First-principles data

* orthorhombic In$_4$AsSb$_3$ in #25: optB88-vdW average volume per atom 34 A^3/atom
* Cr5Al in P4/mmm: PBEsol (remark: doubtful) D(E) averaged from about 0.2 eV below to about 0.2 eV above E$_F$ 0.537 states/eV per atom, spin polarization near the Fermi level -11.81 %, maximum local spin moment 1.409 μB
* cubic RbLiSO$_4$ in #216, using the CsLiSO$_4$ cell parameters: SCAN0 computed minimum direct energy gap 7.666 eV
* triclinic BaCl$_4$ in #2: PBEsol frequency of the lowest Γ-point optical mode (negative values denote imaginary frequencies) 45.93 cm-1, ε$_∞$ (isotropic average) 4.142, static refractive index n(0) averaged over directions 2.035
* wurtzite BeS, P = 16 GPa: HSE06 computed E$_g$ 4.1 eV [measured: BeS (F-43m) at ambient pressure: band gap 5.5 eV]
* Mg2HfZr7Zn2 in I4mm, +3% uniaxial strain along [001]: HSE06 D(E) averaged from about 0.4 eV below to about 0.4 eV above E$_F$ 0.611 states/eV per atom, strain-induced change in total energy 2.660 meV/atom, σ$_{uniaxial}$ (tensile > 0) 0.857 GPa
* orthorhombic ScTiNO$_2$ in #24: PBEsol effective mass of electrons 0.66 mₑ
* SrZrPd2 in P4/mmm: r2SCAN lattice parameter a 3.451 Å, lattice constant c 7.420 Å, crystallographic density D$_x$ 7.359 g cm⁻³, average distance from each atom to its closest neighbor 2.955 Å, shortest bond length from Zr to its first coordination sphere 2.824 Å, first-shell Zr bond distance (max.) 2.824 Å
* triclinic PSe$_2$S$_3$F in #1: GW (G₀W₀@r2SCAN) computed E$_g$ 2.1 eV
* monoclinic ScIn$_2$GaN$_4$ in #12: PBEsol frequency of the lowest Γ-point optical mode (negative values denote imaginary frequencies) 95.42 cm-1
* monoclinic Pd$_5$PtAg$_2$ in #10: PET-OMat-S (machine-learned potential) (remark: without LO-TO splitting) ω$_{max}$(Γ) 202 cm-1
* orthorhombic Ca$_2$Ga$_2$O$_5$ in #69: MN15 computed E$_g$ 6.0 eV
* tetragonal SrMgAgSn$_2$ in #119, -3% strain applied along the [001] axis: OFR2 average volume per atom 25 A^3/atom
* monoclinic TiSnS$_3$Se in #6, P = 8 GPa: r2SCAN+D3(BJ) average volume per atom 19 A^3/atom
* tetragonal V$_2$CuGa in #123: HISS D(E) averaged from about 0.2 eV below to about 0.2 eV above E$_F$ 0.571 states/eV per atom, ⟨v$_F$⟩ 4.608 10⁵ m/s, polycrystalline shear modulus in the Voigt-Reuss-Hill approximation 63.98 GPa, E$_{Hill}$ 171.7 GPa, c$_{11}$ 201.6 GPa, c$_{12}$ 172.9 GPa
* rhombohedral SnGe$_5$Si$_2$ in #160: HSE06 average volume per atom 24 A^3/atom